First-principles data

When Er2Cu2In (space group P4/mbm) is calculated with DFT-r2SCAN, the Im ε_inter at ħω = 3 eV is 11 and the Im ε_inter at ħω = 5 eV is 5.8.